First-principles data

## Ga7 Pt3 in Im-3m, #229, neutral gallium vacancy, 12d site (0.25, 0, 0.5), Ga-rich conditions
r2SCAN meta-GGA results
formation energy: 1.38 eV

## wurtzite ZnO, pair made of substitutional copper on the zinc site and substitutional lithium on the zinc site
PBE0 results
transition level above valence band (0/-1): 1.06 eV